Calculated properties

Ta<sub>3</sub>NbIr<sub>4</sub> (I4/mmm) was studied in rSCAN (remark: doubtful: it includes the strain energy of another functional's geometry), where its formation energy equals -0.6 eV/atom.